At the r²SCAN level, H_i in a-In-W-O (In:W = 14:1) (electron chemical potential at the CBM, ½H₂ as the reservoir) (remark: a learned potential made the glass; not checked against measurements; single trapped electrons weren't searched, and may be lower in hybrids) shows a standard deviation over samples of the formation energy at the most stable site, charge +1 of 0.17 eV and a s.d. across samples of the lowest-energy-site defect formation energy (charge state -1, hydride-only data for charge state -1) of 0.17 eV.
At the DD-PBE0 level, interstitial H in amorphous In-Ge oxide (In:Ge = 5:1) (Fermi level at the conduction band minimum, against ½H2) (remark: a learned potential made the glass; not checked against measurements) shows a standard deviation over samples of the formation energy at the most stable site, charge +1 of 0.27 eV and a s.d. across samples of the lowest-energy-site defect formation energy (charge state -1, hydride-only data for charge state -1) of 0.18 eV.